Simulation summary

O4 Pb1 S1 (Pnma) / DFT (r2SCAN) / average Bader charge of Pb 1.60 e / average Bader charge of S 4.06 e / average Bader charge of O -1.41 e
C10H14B2Cl4MnN2O4 (P-1) / r2SCAN+rVV10 / average Bader charge of N -1.36 e / average Bader charge of H 0.34 e / average Bader charge of Mn 1.44 e / average Bader charge of B 2.31 e / average Bader charge of C 0.07 e / average Bader charge of O -1.45 e
Al1 Au1 Ca1 In1 (Amm2) / DFT (r2SCAN) / average Bader charge of Ca 1.38 e / average Bader charge of Au -2.25 e / average Bader charge of In -0.19 e / average Bader charge of Al 1.07 e
Co1 Fe1 Hf1 Sc1 (P4mm) / DFT (r2SCAN) / average Bader charge of Sc 1.44 e / average Bader charge of Hf 1.30 e / average Bader charge of Fe -1.37 e / average Bader charge of Co -1.37 e
Mg5 Rh6 V1 (Cmmm) / DFT (r2SCAN) / average Bader charge of Mg 1.59 e / average Bader charge of V 1.23 e / average Bader charge of Rh -1.53 e
As2 Gd1 La1 O2 Zn2 (P4mm) / DFT (r2SCAN) / average Bader charge of La 2.01 e / average Bader charge of Gd 2.06 e / average Bader charge of Zn 0.52 e / average Bader charge of As -1.20 e / average Bader charge of O -1.36 e
Ge1 Ni9 Zr2 (P4/mmm) / DFT (r2SCAN) / average Bader charge of Zr 1.58 e / average Bader charge of Ni -0.37 e / average Bader charge of Ge 0.17 e
Mg4Ni5Bi4 (R3m) / DFT (r2SCAN) / average Bader charge of Mg 1.58 e / average Bader charge of Ni -0.80 e / average Bader charge of Bi -0.57 e